Q: What does r2SCAN-D4//ωB97X-D3(BJ) give for gaseous CoCp(CO)(N2) (name: carbonyl(cyclopentadienyl)(dinitrogen)cobalt) (remark: not checked against measurements; another form is lower in this method)?
A: The anion vertical detachment energy (the anion is in loosely held pieces) is 1.54 eV.

Q: What does PBE0-D3(BJ)//ωB97X-D3(BJ) give for gaseous Ni(CO)2(NCMe) (name: (acetonitrile)dicarbonylnickel) (remark: not checked against measurements)?
A: The anion vertical detachment energy is 0.81 eV.